DFT results

Tricarbonyl(cycloheptatriene)molybdenum adsorbed on TiN(111) + 1 ML O (next-layer N sites) + 1/3 ML H (on O) (slab cell with a surface area of 0.93 nm²) was studied in r2SCAN+rVV10 (remark: not checked against measurements), where its ΔE_ads for the molecularly adsorbed state (negative = stable) equals -0.99 eV.
Within RPBE, a lone Cu atom adsorbed on Mo(110) with both in-plane lattice constants expanded by 3% (remark: the same calculation in r2SCAN+rVV10 missed its lab check on metal adatoms) is found to have an E_b of the adatom relative to the free atom (negative = bound) of -2.951 eV.
H abstraction from adsorbed AlH3(N(CH3)3), giving AlH2(N(CH3)3)* + H*, on Ni(111) was studied in harmonic transition-state theory on r2SCAN+rVV10//rev-vdW-DF2 (remark: the same calculation in rev-vdW-DF2 missed its lab check on barriers; it probably has a faster way to split), where its lg(k_fwd/s⁻¹) at 200 °C equals 12.9, its lg(k_fwd/s⁻¹) at 300 °C equals 12.9, its lg(k_fwd/s⁻¹) at 400 °C equals 13.0, its lg(k_rev/s⁻¹) at 300 °C, site-normalised, unit coverages equals 11.7 and its log10 of the reaction probability per incident gas molecule at 300 °C equals 0.0.
An In atom (bonded to 6 O; to 5 O without the defect; 2.13 Å from the defect) at an O vacancy (charge +2; the missing O was bonded to 2 In and 1 Zn; nearest metals In at 2.1 Å, Zn at 2.2 Å, In at 2.6 Å, In at 3.3 Å and In at 3.4 Å) in amorphous In-Ga-Zn-O (In:Ga:Zn = 10:1:1) was studied in HSE06 on r2SCAN geometries (remark: such values missed their lab check, which had only other elements; a learned potential made the glass), where its C_Q(¹¹⁵In) equals -228 MHz.